First-principles data

1. ordered GaP0.25As0.75 [No. 156], neutral vacant Ga site (Va_Ga) (site 4 of 8), 48-atom host supercell, chemical potentials taken from the elemental phases: BEEF-vdW (remark: doubtful: it includes the strain energy of another functional's geometry) formation energy 3.89 eV